{"formula": "Zn4OF6", "sg": "P63mc", "xc": "r2SCAN", "oxygen electric field gradient (Vzz) [×10²¹ V/m²]": 1.15, "EFG asymmetry parameter η at the O site": 0.00, "O quadrupolar coupling constant CQ (absolute value) [MHz]": 0.709, "highest ν_NQR(O) [MHz]": 0.213}
{"formula": "AuAs₂", "sg": "Pnnm", "xc": "r2SCAN", "reflectance at 450 nm [%]": 58, "reflectance at 550 nm [%]": 57, "reflectance at 633 nm [%]": 55, "reflectance at 650 nm [%]": 55}
{"formula": "Y2Co2Si", "sg": "C2/c", "xc": "r2SCAN", "heat of formation [eV/atom]": -0.39}
{"formula": "NiCuAs₆", "sg": "C2/m", "xc": "r2SCAN", "nickel 3d density of states at the Fermi energy per eV per nickel atom": 0.75, "copper 3d density of states at the Fermi energy per eV per copper atom": 0.33, "arsenic 4s density of states at the Fermi energy per eV per arsenic atom": 0.061, "arsenic 4p density of states at the Fermi energy per eV per arsenic atom": 0.37}